## gas-phase dissociation CF3CH2⁺ (rearranged) → CH2=CF2 + F⁺, parent molecule: 2,2,2-trifluoroethyl radical
ωB97M-V//ωB97X-D3(BJ) results
remark: not checked against measurements
0 K dissociation energy: 11.19 eV

## gaseous CuF(NH2), name: amidofluorocopper
binary-encounter-Bethe (BEB) theory on Hartree-Fock orbitals with an ωB97M-V threshold results
remark: not checked against measurements; Hartree-Fock's electronic state may differ from DFT's
maximum total electron ionization cross section σ_max: 6.21 Å²
position of the maximum in the electron ionisation cross-section: 125 eV

## bare W(110), reaction [S]* + MoF6 → F* + [S]MoF5* at a full inhibitor layer of butanethiol (bound by BuSH → C4H9* + S* + ½ H2; 2.7 per nm²), 1.48 nm² cell, gas at 10 Pa
transition-state theory on rev-vdW-DF2//r2SCAN+rVV10 results
remark: not checked against measurements; from a constrained structure, not a true saddle; with estimated vibrations
log10[k(400 °C)/s⁻¹] for the adsorbed precursor state reacting: 3.8

## bare Ru(0001), reaction [C4H8S]H* + RuO4 → [C4H8S]ORuO2(OH)* at a full inhibitor layer of butanethiol (bound by BuSH → C4H9S* + ½ H2; 5.7 per nm²), 1.57 nm² cell, gas at 10 Pa
transition-state theory on r2SCAN+rVV10 results
remark: not checked against measurements; each molecule is taken to wait as the bound ion; with estimated vibrations
log10 of the reverse rate constant in s⁻¹ at 250 °C: -6.0
log10 of the reaction probability per surface collision at 250 °C: -6.1

## alpha-aluminum(III) oxide, oxygen vacancy paired with carbon incorporated on the oxygen sublattice, charge -1, spin 1/2, about C1 symmetry, nucleus: Al with 5 O at 1.89 to 2.08 Å and 1 C at 1.91 Å, 5.68 Å from the atom with the most spin
HSE results
²⁷Al CQ: -12.3 MHz
asymmetry of the EFG tensor: 0.28
integrated spin magnetization in the atom's Voronoi volume: 0.036 electrons
net s-electron spin within the atom's projector augmented-wave sphere: 0.012 electrons
integrated p spin density inside the atomic PAW sphere: 0.012 electrons
d-projected spin magnetization within the atom's PAW sphere: 0.004 electrons

## a-InGaZnO₄ (cooling rate 3 K/ps), Ga atom (bonded to 4 O; to 5 O without the defect; 2.45 Å from the defect) at an O vacancy (charge 0; the missing O was bonded to 2 Ga and 2 Zn; nearest metals Ga at 1.5 Å, Zn at 1.8 Å, Zn at 1.9 Å, Ga at 2.4 Å and Zn at 3.5 Å)
HSE06 on r2SCAN geometries results
remark: such values missed their lab check; a learned potential made the glass
C_Q(⁷¹Ga): -12.4 MHz

## decomposition of adsorbed Mo(NH₃)Br₄ to adsorbed MoBr₄ and NH₃ over the Mo/N-terminated (001) surface of β-Mo₂N
RPBE//rev-vdW-DF2 results
remark: this method puts whole depositions too far uphill; the program warned about an electronic state
reaction energy at infinite separation of the adsorbed species: -0.35 eV

## Gd,Ge-codoped t-Hf₀.₅Zr₀.₅O₂ (P42/nmc) with 6.25% Gd and 3.12% Ge on the cation sublattice and 1.56% of O sites vacant for charge compensation, σ = 0, single SQS configuration, Zr₁₅Hf₁₄Gd₂GeO₆₃
r²SCAN results
remark: the same calculation in r2SCAN+rVV10 missed its lab check
energy relative to the polar orthorhombic Pca2_1 phase: -6.4 meV per formula unit

## L21 InTiCu₂, r2SCAN lattice parameters and atomic positions
HSE06 + Boltzmann transport with a constant mean free path results
remark: not checked against measurements
orbital contribution to the transverse MR ratio (3-axis avg., B·λ = 100 T·nm): 0.17 %
orbital contribution to the transverse MR ratio (3-axis avg., B·λ = 1000 T·nm): 9.9 %
longitudinal orbital MR ratio [ρ(B) − ρ(0)]/ρ(0) at Bℓ = 100 T nm, three-axis mean: 0.26 %
longitudinal orbital MR ratio [ρ(B) − ρ(0)]/ρ(0) at Bℓ = 1000 T nm, three-axis mean: 14 %

## dipolar dissociation (DD) channel e + V(O)H₂ → O⁻ + [VH₂]⁺ + e (gas phase, rearranged cation)
ωB97M-V//ωB97X-D3(BJ) results
remark: not checked against measurements; unsure, as CCSD(T) disagrees
thermochemical threshold at 0 K: 11.33 eV

## aqueous-phase hydrolysis of the Al-As linkage by H₃O⁺ in the AlCl₂(H₂O)-AsH₂ cluster representing AlAs, extra explicit H2O: 3, etchant: 1 mol/L, reaction type: hydrolysis
PBE0-D3(BJ)/SMD//B3LYP-D4 results
remark: this method missed its lab check; the metal has fewer neighbors than in many solids, so may react far more easily than its film; the metal may hold too few waters; ωB97M-V's barriers on metals are below measured ones
overall free-energy barrier ΔG‡ (25 °C, largest climb from the reactants or any earlier minimum): 28.5 kJ/mol
log10 of the reaction rate per bond in 1/s from the Eyring equation at 25 °C with 1 M etchant: 7.8

## quartz (silicon(IV) oxide) in P3₂21, No. 154, hydrogen interstitial paired with phosphorus incorporated on the silicon sublattice, charge +1, spin 1/2, about C1 symmetry, nucleus: H with 1 O at 0.96 Å, part of the defect, 3.22 Å from the atom with the most spin
HSE results
remark: this charge is never the stable one
¹H principal hyperfine coupling constant (smallest in magnitude): -1.14 MHz
intermediate-magnitude principal value of the ¹H hyperfine tensor: -1.52 MHz
¹H principal hyperfine coupling constant (largest in magnitude): 2.61 MHz

## Cl adatom overlayer on Ir(111), surface cell area 1.03 nm²
r2SCAN+rVV10//rev-vdW-DF2 results
average formation energy per adsorbate at a coverage of 1.0 nm⁻², relative to gas-phase Cl₂: -2.10 eV
average formation energy per adsorbate at a coverage of 1.9 nm⁻², relative to gas-phase Cl₂: -2.06 eV
average formation energy per adsorbate at a coverage of 3.9 nm⁻², relative to gas-phase Cl₂: -2.01 eV
average formation energy per adsorbate at a coverage of 4.8 nm⁻², relative to gas-phase Cl₂: -1.98 eV
average formation energy per adsorbate at a coverage of 6.8 nm⁻², relative to gas-phase Cl₂: -1.94 eV
average formation energy per adsorbate at a coverage of 7.8 nm⁻², relative to gas-phase Cl₂: -1.91 eV

## interstitial H in amorphous In-Zn-O with an In/Zn atomic ratio of 1/5, q = -1, d(H–In) = 1.78 Å, d_min(H···O) = 2.60 Å
r²SCAN results
remark: a learned potential made the glass; this method's wavenumbers just missed their lab check
wavenumber of the stiffest harmonic H mode: 1559 1/cm
Bader net charge on hydrogen: -0.42 e

## the gas-phase dissociative electron attachment e⁻ + Ru(CO)4(PF3) → Ru(CO)3(PF3)⁻ + CO
PBE0-D3(BJ)//ωB97X-D3(BJ) results
remark: not checked against measurements
thermochemical threshold at 0 K: -0.59 eV

## tetragonal (P42/nmc) ZrO2 with Ta on 12.5% of the cation sites and compensating vacancies on 3.12% of the cation sites, stress-free, one quasi-random Zr27Ta4O64 cell
r2SCAN+rVV10 results
remark: not checked against measurements; the tetragonal cell is distorted, and is tetragonal only on average
VRH bulk modulus: 190 GPa
isotropic aggregate shear modulus, (GV + GR)/2: 59 GPa